Simulation summary

CaS3 (calcium trisulfide) in P-42_1m
functional: DFT-PBEsol
bulk modulus: 51 GPa

GaCoMg in I4mm
functional: DFT-PBEsol
lowest optical phonon at the zone centre (negative if imaginary): 191.4 cm⁻¹

CsH2I in Pmmn, +2.4% biaxial strain in the (001) plane
functional: evGW@r2SCAN
computed smallest direct gap: 7.951 eV

ordered K1.5Li1.5P in R-3m
functional: r2SCAN+D4
volume: 26.4 Å³/atom

Ni2Mo in P6/mmm
functional: hybrid DFT (HSE06)
elastic constant C13: 133.6 GPa
elastic constant C33: 534.3 GPa
elastic constant C44: 63.75 GPa
Poisson's ratio (Hill average): 0.333
longitudinal speed of sound in a polycrystal: 6.280 km/s
transverse speed of sound in a polycrystal: 3.140 km/s

CoNi2Ga in P4/mmm
functional: DFT (r2SCAN)
volume: 11.3 Å³/atom

SnBaNaK in F-43m
functional: DFT-PBEsol
lowest optical phonon at the zone centre (negative if imaginary): 82.33 cm⁻¹
mean lattice thermal conductivity at 300 K: 0.920 W/(m K)
mean lattice thermal conductivity at 300 K with a single isotope of each element: 0.923 W/(m K)

CaPbTe2 in R-3m
functional: DFT-PBEsol
volume: 32.6 Å³/atom

Cd3HgSTe3 in P3m1, -1% uniaxial strain along [11-20]
functional: Stillinger-Weber (force field)
volume: 31.3 Å³/atom

Ga3Sr3Ge2SbO14 in P321, -1.5% biaxial strain in the (0001) plane
functional: DFT-PBEsol
remark: without LO-TO splitting
highest zone-center phonon: 814 cm-1

SnHfO4 in C2/c, +0.75% biaxial strain in the (100) plane
functional: hybrid DFT (HSE06)
computed smallest direct gap: 4.926 eV

Ir2Zr in Cmmm
functional: DFT (LDA)
density of states within about 0.2 eV of the Fermi level: 0.594 states/eV per atom

CsTaO3 (cesium tantalate) in Cmmm
functional: B3LYP
computed smallest direct gap: 4.052 eV

Al6P3AsSb2 in P3m1
functional: DFT (r2SCAN)
volume: 23.7 Å³/atom

LiNbO3-type lithium tantalate, +1.6% biaxial strain in the (10-10) plane, other dimensions held
functional: DFT-PBEsol
energy relative to the unstrained cell: 5.353 meV/atom
mean in-plane stress, positive in tension: 4.902 GPa

beta-silicon nitride, -2.25% uniaxial strain along [11-20]
functional: HSE06+BSE
refractive index at 589 nm with excitons: 2.142
experiment: unstrained Si3N4 (β, P63/m): refractive index 2.02 (single crystal, at 589 nm, in the basal plane, immersion)